Relaxed structures from a DFT study of Al(CH3)3 adsorbed on Mo(321) precovered with 6.3 Br per nm²

They can include metastable forms and reference structures, such as a clean host or a free molecule. Learned potentials proposed many of the starting structures, and made any amorphous part.

A slab (AlBr7C3H9Mo66), relaxed in rev-vdW-DF2 with the first 30 atoms held:
86
Lattice="9.9571 0 0 -1.9914 11.1768 0 0 0 27.5" pbc="T T F"
Mo 0 0 6
Mo 7.966 1.863 6
Mo 5.974 3.726 6
Mo 3.983 5.588 6
Mo 1.991 7.451 6
Mo 0 9.314 6
Mo 2.987 0.532 6.841
Mo 0.996 2.395 6.841
Mo 8.961 4.258 6.841
Mo 6.97 6.121 6.841
Mo 4.978 7.983 6.841
Mo 2.987 9.846 6.841
Mo 5.974 1.065 7.683
Mo 3.983 2.927 7.683
Mo 1.991 4.79 7.683
Mo 0 6.653 7.683
Mo 7.966 8.516 7.683
Mo 5.974 10.379 7.683
Mo 8.961 1.597 8.525
Mo 6.97 3.46 8.525
Mo 4.978 5.322 8.525
Mo 2.987 7.185 8.525
Mo 0.996 9.048 8.525
Mo -0.996 10.911 8.525
Mo 3.983 0.266 9.366
Mo 1.991 2.129 9.366
Mo 0 3.992 9.366
Mo 7.966 5.854 9.366
Mo 5.974 7.717 9.366
Mo 3.983 9.58 9.366
Mo 6.995 0.813 10.204
Mo 4.989 2.676 10.218
Mo 3.006 4.525 10.221
Mo 1.011 6.394 10.239
Mo -0.982 8.24 10.199
Mo 6.986 10.118 10.208
Mo 8.009 3.186 11.049
Mo 2.013 8.763 11.047
Mo 0.039 10.625 11.043
Mo 0.041 1.332 11.051
Mo 6.001 5.049 11.094
Mo 4.024 6.894 11.09
Mo 4.995 9.314 11.82
Mo 3.009 1.885 11.878
Mo 1.026 3.73 11.883
Mo -0.988 5.587 11.886
Mo 6.976 7.45 11.917
Mo 3.006 11.154 11.889
Mo 7.972 0.483 12.738
Mo 5.984 2.305 12.729
Mo 1.999 6.049 12.74
Mo 7.983 9.846 12.682
Mo -0.035 7.919 12.792
Mo 3.976 4.183 12.852
Mo 1.017 1.033 13.481
Mo 9.032 3 13.517
Mo 7.002 4.758 13.49
Mo 2.933 8.475 13.502
Mo 0.973 10.537 13.472
Mo 4.973 6.768 13.576
Mo 5.951 9.123 14.245
Mo 7.979 7.219 14.349
Mo 3.972 10.872 14.27
Mo 3.979 1.516 14.432
Mo 2.051 3.387 14.361
Mo -0.097 5.29 14.355
Al 6.984 2.218 15.186
Br 5.108 4.851 15.325
Br 0.86 8.709 15.252
Br -0.272 1.554 15.723
Br 4.171 8.066 15.932
Br 1.831 5.346 16.118
C 4.977 0.25 16.263
C 2.904 2.26 16.278
Br 7.549 9.088 16.264
H 1.966 2.794 16.533
Br 8.476 5.809 16.524
H 3.942 10.878 16.474
H 2.699 1.24 16.64
H 2.178 10.743 16.565
H 3.675 2.74 16.903
H 5.024 1.078 16.973
C 6.968 2.527 17.149
H 7.762 3.243 17.4
H 6.017 2.942 17.518
H 7.169 1.592 17.694

A slab (AlBr7C3H9Mo66), relaxed in rev-vdW-DF2 with the first 30 atoms held:
86
Lattice="9.9571 0 0 -1.9914 11.1768 0 0 0 27.5" pbc="T T F"
Mo 0 0 6
Mo 7.966 1.863 6
Mo 5.974 3.726 6
Mo 3.983 5.588 6
Mo 1.991 7.451 6
Mo 0 9.314 6
Mo 2.987 0.532 6.841
Mo 0.996 2.395 6.841
Mo 8.961 4.258 6.841
Mo 6.97 6.121 6.841
Mo 4.978 7.983 6.841
Mo 2.987 9.846 6.841
Mo 5.974 1.065 7.683
Mo 3.983 2.927 7.683
Mo 1.991 4.79 7.683
Mo 0 6.653 7.683
Mo 7.966 8.516 7.683
Mo 5.974 10.379 7.683
Mo 8.961 1.597 8.525
Mo 6.97 3.46 8.525
Mo 4.978 5.322 8.525
Mo 2.987 7.185 8.525
Mo 0.996 9.048 8.525
Mo -0.996 10.911 8.525
Mo 3.983 0.266 9.366
Mo 1.991 2.129 9.366
Mo 0 3.992 9.366
Mo 7.966 5.854 9.366
Mo 5.974 7.717 9.366
Mo 3.983 9.58 9.366
Mo 6.986 0.805 10.2
Mo 5.01 2.667 10.209
Mo 3.013 4.521 10.188
Mo 1.014 6.383 10.214
Mo -0.983 8.254 10.226
Mo 6.985 10.121 10.228
Mo 0.019 1.31 11.041
Mo 4.038 6.898 11.036
Mo 7.995 3.183 11.062
Mo 6.022 5.059 11.068
Mo 2.02 8.763 11.057
Mo 0.045 10.629 11.06
Mo 1.008 3.705 11.843
Mo 2.986 1.848 11.854
Mo -0.987 5.58 11.924
Mo 6.986 7.435 11.904
Mo 4.996 9.331 11.889
Mo 3.026 11.168 11.919
Mo 5.992 2.366 12.747
Mo 4.002 4.233 12.694
Mo 1.991 6.045 12.737
Mo 0.001 7.937 12.739
Mo 7.982 9.784 12.73
Mo 7.993 0.529 12.808
Mo 1.08 1.123 13.436
Mo 3.009 8.483 13.393
Mo 9.053 2.941 13.467
Mo 6.958 4.869 13.594
Mo 4.982 6.663 13.568
Mo 0.965 10.31 13.633
Mo 3.994 1.627 14.25
Mo 0.058 5.288 14.257
Mo 6.065 9.086 14.27
Mo 8.032 7.218 14.439
Mo 3.796 10.889 14.368
Mo 2.166 3.453 14.452
Al 4.643 4.508 15.269
Br 8.043 0.266 15.475
H 4.452 7.456 15.557
H 7.466 4.591 15.682
Br -0.558 11.017 15.693
Br 2.299 9.147 15.774
C 4.218 6.417 15.886
Br -0.102 3.243 16.016
C 6.488 4.195 16.065
H 3.138 6.413 16.07
H 6.679 3.145 16.309
Br -0.129 6.75 16.352
Br 4.933 1.133 16.578
C 3.012 3.814 16.592
Br 6.919 8.275 16.59
H 4.773 6.372 16.839
H 2.644 2.826 16.914
H 2.331 4.601 16.954
H 6.405 4.78 17
H 3.941 3.921 17.195

A slab (AlBr7C3H9Mo66), relaxed in rev-vdW-DF2 with the first 30 atoms held:
86
Lattice="9.9571 0 0 -1.9914 11.1768 0 0 0 27.5" pbc="T T F"
Mo 0 0 6
Mo 7.966 1.863 6
Mo 5.974 3.726 6
Mo 3.983 5.588 6
Mo 1.991 7.451 6
Mo 0 9.314 6
Mo 2.987 0.532 6.841
Mo 0.996 2.395 6.841
Mo 8.961 4.258 6.841
Mo 6.97 6.121 6.841
Mo 4.978 7.983 6.841
Mo 2.987 9.846 6.841
Mo 5.974 1.065 7.683
Mo 3.983 2.927 7.683
Mo 1.991 4.79 7.683
Mo 0 6.653 7.683
Mo 7.966 8.516 7.683
Mo 5.974 10.379 7.683
Mo 8.961 1.597 8.525
Mo 6.97 3.46 8.525
Mo 4.978 5.322 8.525
Mo 2.987 7.185 8.525
Mo 0.996 9.048 8.525
Mo -0.996 10.911 8.525
Mo 3.983 0.266 9.366
Mo 1.991 2.129 9.366
Mo 0 3.992 9.366
Mo 7.966 5.854 9.366
Mo 5.974 7.717 9.366
Mo 3.983 9.58 9.366
Mo 6.979 0.812 10.226
Mo 4.988 2.661 10.245
Mo 3.012 4.523 10.233
Mo 1.026 6.395 10.203
Mo -0.969 8.26 10.194
Mo 6.995 10.12 10.183
Mo 0.055 1.314 11.04
Mo 2.016 8.769 11.044
Mo 8.002 3.174 11.053
Mo 6.011 5.024 11.095
Mo 4.017 6.885 11.061
Mo 0.05 10.648 11.07
Mo 4.987 9.318 11.804
Mo 3.011 1.851 11.935
Mo 1.046 3.744 11.866
Mo -0.958 5.59 11.862
Mo 6.97 7.447 11.86
Mo 2.996 11.173 11.946
Mo 7.975 0.421 12.738
Mo 0.002 7.939 12.724
Mo 7.992 9.812 12.677
Mo 5.988 2.271 12.837
Mo 4.004 4.163 12.824
Mo 2.026 6.084 12.796
Mo 9.016 2.939 13.387
Mo 3.05 8.554 13.426
Mo 6.977 4.807 13.526
Mo 5.027 6.8 13.459
Mo 0.973 1.081 13.557
Mo 0.955 10.426 13.596
Mo 2.01 3.466 14.317
Mo -0.162 5.307 14.277
Mo 8.003 7.168 14.273
Mo 4.044 10.78 14.297
Mo 6.124 9.035 14.399
Mo 3.926 1.523 14.501
Al -1.355 10.103 15.246
Br 7.346 2.861 15.297
Br 5.043 5.068 15.334
Br 1.953 5.866 15.548
H 1.43 9.517 15.55
H 0.266 1.801 15.592
C 0.143 0.759 15.967
Br 3.967 8.509 15.978
C 0.426 9.562 16.043
H 9.026 0.675 16.179
H 0.295 8.521 16.383
C 7.065 9.136 16.54
Br 5.351 0.613 16.567
Br 2.797 2.643 16.632
Br 8.647 6.061 16.567
H 6.744 8.13 16.849
H 0.721 0.767 16.907
H 6.347 9.871 16.941
H 0.586 10.222 16.913
H 7.999 9.28 17.123

A slab (AlBr7C3H9Mo66), relaxed in rev-vdW-DF2 with the first 30 atoms held:
86
Lattice="9.9571 0 0 -1.9914 11.1768 0 0 0 27.5" pbc="T T F"
Mo 0 0 6
Mo 7.966 1.863 6
Mo 5.974 3.726 6
Mo 3.983 5.588 6
Mo 1.991 7.451 6
Mo 0 9.314 6
Mo 2.987 0.532 6.841
Mo 0.996 2.395 6.841
Mo 8.961 4.258 6.841
Mo 6.97 6.121 6.841
Mo 4.978 7.983 6.841
Mo 2.987 9.846 6.841
Mo 5.974 1.065 7.683
Mo 3.983 2.927 7.683
Mo 1.991 4.79 7.683
Mo 0 6.653 7.683
Mo 7.966 8.516 7.683
Mo 5.974 10.379 7.683
Mo 8.961 1.597 8.525
Mo 6.97 3.46 8.525
Mo 4.978 5.322 8.525
Mo 2.987 7.185 8.525
Mo 0.996 9.048 8.525
Mo -0.996 10.911 8.525
Mo 3.983 0.266 9.366
Mo 1.991 2.129 9.366
Mo 0 3.992 9.366
Mo 7.966 5.854 9.366
Mo 5.974 7.717 9.366
Mo 3.983 9.58 9.366
Mo 6.988 0.794 10.214
Mo 4.991 2.666 10.226
Mo 3.003 4.532 10.228
Mo 1.012 6.393 10.2
Mo -0.964 8.255 10.208
Mo 6.995 10.109 10.187
Mo 0.055 1.31 11.036
Mo 4.003 6.898 11.042
Mo 7.994 3.175 11.056
Mo 6.019 5.04 11.061
Mo 2.021 8.772 11.062
Mo 0.048 10.647 11.068
Mo 4.991 9.294 11.842
Mo 3.003 1.846 11.905
Mo 1.013 3.743 11.889
Mo -0.957 5.58 11.919
Mo 6.968 7.437 11.855
Mo 2.996 11.168 11.924
Mo 7.965 0.456 12.736
Mo 5.975 2.347 12.739
Mo 3.999 4.196 12.73
Mo 0.018 7.955 12.747
Mo 7.985 9.821 12.693
Mo 2.019 6.117 12.809
Mo 8.983 2.895 13.392
Mo 5.062 6.712 13.437
Mo 3.08 8.529 13.466
Mo 0.999 1.075 13.567
Mo 6.939 4.722 13.631
Mo 0.983 10.458 13.595
Mo 7.977 7.216 14.249
Mo 2.081 3.497 14.271
Mo 4.042 10.875 14.258
Mo 4.047 1.63 14.439
Mo -0.188 5.301 14.367
Mo 6.148 9.042 14.452
Al -1.33 10.099 15.268
Br 2.068 5.854 15.475
H 0.463 1.868 15.557
Br 5.411 5.421 15.69
H 1.5 10.147 15.668
Br 8.272 3.558 15.773
C 0.23 0.829 15.885
Br 3.882 8.829 16.017
H 9.106 0.823 16.066
C 0.513 9.789 16.066
H 0.683 8.739 16.332
Br 5.843 1.161 16.352
Br 2.932 2.684 16.59
Br -1.043 6.718 16.578
C 6.998 9.399 16.591
H 0.782 0.785 16.84
H 6.629 8.41 16.912
H 6.318 10.185 16.957
H 0.447 10.397 16.987
H 7.928 9.503 17.192

A slab (AlBr7C3H9Mo66), relaxed in rev-vdW-DF2 with the first 30 atoms held:
86
Lattice="9.9571 0 0 -1.9914 11.1768 0 0 0 27.5" pbc="T T F"
Mo 0 0 6
Mo 7.966 1.863 6
Mo 5.974 3.726 6
Mo 3.983 5.588 6
Mo 1.991 7.451 6
Mo 0 9.314 6
Mo 2.987 0.532 6.841
Mo 0.996 2.395 6.841
Mo 8.961 4.258 6.841
Mo 6.97 6.121 6.841
Mo 4.978 7.983 6.841
Mo 2.987 9.846 6.841
Mo 5.974 1.065 7.683
Mo 3.983 2.927 7.683
Mo 1.991 4.79 7.683
Mo 0 6.653 7.683
Mo 7.966 8.516 7.683
Mo 5.974 10.379 7.683
Mo 8.961 1.597 8.525
Mo 6.97 3.46 8.525
Mo 4.978 5.322 8.525
Mo 2.987 7.185 8.525
Mo 0.996 9.048 8.525
Mo -0.996 10.911 8.525
Mo 3.983 0.266 9.366
Mo 1.991 2.129 9.366
Mo 0 3.992 9.366
Mo 7.966 5.854 9.366
Mo 5.974 7.717 9.366
Mo 3.983 9.58 9.366
Mo 7 0.806 10.203
Mo 5.005 2.672 10.194
Mo 3.012 4.532 10.184
Mo 1.005 6.4 10.227
Mo -0.986 8.249 10.246
Mo 6.995 10.111 10.233
Mo 7.991 3.181 11.045
Mo 4.038 6.902 11.039
Mo 0.034 1.297 11.059
Mo 6.025 5.061 11.071
Mo 2.027 8.761 11.053
Mo 0.038 10.612 11.094
Mo 1.005 3.728 11.807
Mo 5.017 0 11.861
Mo 2.988 1.859 11.858
Mo -0.987 5.585 11.946
Mo 6.993 7.439 11.935
Mo 5.028 9.332 11.865
Mo 5.977 2.351 12.723
Mo 4.01 4.223 12.679
Mo 2 6.008 12.74
Mo 7.999 0.496 12.796
Mo 0.013 7.86 12.837
Mo 7.986 9.753 12.822
Mo 9.024 2.965 13.427
Mo 3.042 8.527 13.387
Mo 1.045 1.209 13.455
Mo 1.003 10.396 13.526
Mo 6.928 4.837 13.598
Mo 4.955 6.67 13.559
Mo 4.019 1.579 14.269
Mo 0.06 5.192 14.297
Mo 5.992 9.058 14.316
Mo 3.823 10.894 14.277
Mo 2.148 3.446 14.403
Mo 7.912 7.112 14.501
Al 4.614 4.522 15.252
Br 1.371 8.451 15.296
Br -0.928 10.663 15.338
Br 7.929 0.284 15.548
H 7.394 3.908 15.537
H 4.252 7.409 15.594
Br -0.014 2.93 15.98
C 6.398 3.984 16.042
C 4.131 6.365 15.962
H 3.057 6.279 16.177
H 6.253 2.949 16.396
C 3.08 3.573 16.548
Br 4.661 0.487 16.566
Br -0.625 6.204 16.566
Br 6.785 8.238 16.63
H 2.762 2.563 16.85
H 6.581 4.651 16.901
H 4.712 6.368 16.9
H 2.361 4.305 16.953
H 4.012 3.713 17.136

A slab (AlBr7C3H9Mo66), relaxed in rev-vdW-DF2 with the first 30 atoms held:
86
Lattice="9.9571 0 0 -1.9914 11.1768 0 0 0 27.5" pbc="T T F"
Mo 0 0 6
Mo 7.966 1.863 6
Mo 5.974 3.726 6
Mo 3.983 5.588 6
Mo 1.991 7.451 6
Mo 0 9.314 6
Mo 2.987 0.532 6.841
Mo 0.996 2.395 6.841
Mo 8.961 4.258 6.841
Mo 6.97 6.121 6.841
Mo 4.978 7.983 6.841
Mo 2.987 9.846 6.841
Mo 5.974 1.065 7.683
Mo 3.983 2.927 7.683
Mo 1.991 4.79 7.683
Mo 0 6.653 7.683
Mo 7.966 8.516 7.683
Mo 5.974 10.379 7.683
Mo 8.961 1.597 8.525
Mo 6.97 3.46 8.525
Mo 4.978 5.322 8.525
Mo 2.987 7.185 8.525
Mo 0.996 9.048 8.525
Mo -0.996 10.911 8.525
Mo 3.983 0.266 9.366
Mo 1.991 2.129 9.366
Mo 0 3.992 9.366
Mo 7.966 5.854 9.366
Mo 5.974 7.717 9.366
Mo 3.983 9.58 9.366
Mo 6.994 0.804 10.234
Mo 5.004 2.658 10.216
Mo 3.009 4.519 10.216
Mo 1.015 6.398 10.2
Mo -0.984 8.259 10.226
Mo 6.987 10.113 10.212
Mo 4.011 6.902 11.027
Mo 0.047 1.311 11.068
Mo 8.009 3.184 11.074
Mo 6.019 5.04 11.061
Mo 2.023 8.771 11.066
Mo 0.03 10.632 11.078
Mo 1.024 3.738 11.822
Mo 3.023 1.84 11.924
Mo -0.967 5.577 11.906
Mo 6.968 7.464 11.855
Mo 4.996 9.304 11.917
Mo 3.009 11.173 11.863
Mo 7.983 0.486 12.732
Mo 3.991 4.237 12.73
Mo 0.009 7.915 12.715
Mo 5.998 2.337 12.79
Mo 2.01 6.078 12.756
Mo 7.965 9.782 12.805
Mo 0.992 1.23 13.496
Mo 8.993 2.915 13.496
Mo 6.994 4.912 13.486
Mo 4.992 6.651 13.495
Mo 2.991 8.494 13.457
Mo 0.997 10.352 13.584
Mo 4.025 1.535 14.299
Mo 2.007 3.514 14.328
Mo 0.104 5.252 14.273
Mo 7.91 7.138 14.343
Mo 5.981 9.008 14.299
Mo 3.84 10.902 14.308
Br 7.067 3.1 15.347
Br -1.04 10.557 15.294
Br 2.239 9.306 15.841
Br 5.726 7.012 16.073
Br 5.61 10.772 16.254
Br -0.52 6.516 16.409
Br 3.226 2.753 16.477
H 7.372 8.52 18.388
H 3.996 8.068 18.498
H 8.031 10.158 18.629
H 6.227 1.284 19
H 2.956 9.43 18.985
C 7.29 9.432 19.003
Al 5.454 10.166 19.04
H 7.989 1.542 19.058
C 3.921 8.933 19.177
C 7.17 0.905 19.43
H 7.612 9.151 20.021
H 3.866 8.522 20.2
H 7.106 1.074 20.519

A slab (Br7Mo66), relaxed in rev-vdW-DF2 with the first 30 atoms held:
73
Lattice="9.9571 0 0 -1.9914 11.1768 0 0 0 27.5" pbc="T T F"
Mo 0 0 6
Mo 7.966 1.863 6
Mo 5.974 3.726 6
Mo 3.983 5.588 6
Mo 1.991 7.451 6
Mo 0 9.314 6
Mo 2.987 0.532 6.841
Mo 0.996 2.395 6.841
Mo 8.961 4.258 6.841
Mo 6.97 6.121 6.841
Mo 4.978 7.983 6.841
Mo 2.987 9.846 6.841
Mo 5.974 1.065 7.683
Mo 3.983 2.927 7.683
Mo 1.991 4.79 7.683
Mo 0 6.653 7.683
Mo 7.966 8.516 7.683
Mo 5.974 10.379 7.683
Mo 8.961 1.597 8.525
Mo 6.97 3.46 8.525
Mo 4.978 5.322 8.525
Mo 2.987 7.185 8.525
Mo 0.996 9.048 8.525
Mo -0.996 10.911 8.525
Mo 3.983 0.266 9.366
Mo 1.991 2.129 9.366
Mo 0 3.992 9.366
Mo 7.966 5.854 9.366
Mo 5.974 7.717 9.366
Mo 3.983 9.58 9.366
Mo 6.997 0.795 10.228
Mo 5.001 2.665 10.205
Mo 3.007 4.522 10.223
Mo 1.012 6.392 10.209
Mo -0.976 8.259 10.232
Mo 6.989 10.108 10.211
Mo 7.999 3.177 11.028
Mo 4.005 6.9 11.03
Mo 0.048 1.307 11.066
Mo 6.015 5.041 11.062
Mo 2.027 8.766 11.076
Mo 0.034 10.639 11.076
Mo 3.025 1.849 11.915
Mo 1.004 3.737 11.852
Mo -0.98 5.574 11.906
Mo 6.969 7.457 11.863
Mo 4.997 9.314 11.926
Mo 3.012 11.171 11.851
Mo 7.993 0.538 12.739
Mo 4.016 4.231 12.735
Mo 0.015 7.92 12.724
Mo 6.003 2.357 12.753
Mo 1.987 6.068 12.782
Mo 7.954 9.785 12.799
Mo 6.981 4.817 13.446
Mo 1.046 1.193 13.489
Mo 8.987 2.945 13.481
Mo 4.98 6.66 13.484
Mo 3.003 8.484 13.471
Mo 1.011 10.361 13.572
Mo 4.081 1.58 14.287
Mo 1.979 3.446 14.334
Mo 0.008 5.314 14.316
Mo 7.895 7.126 14.319
Mo 5.98 9.031 14.307
Mo 3.907 10.961 14.303
Br -1.04 10.533 15.285
Br 2.261 9.375 15.83
Br -0.193 3.265 16.05
Br 5.759 6.976 16.051
Br 5.581 10.742 16.292
Br 3.497 2.845 16.43
Br -0.468 6.849 16.371
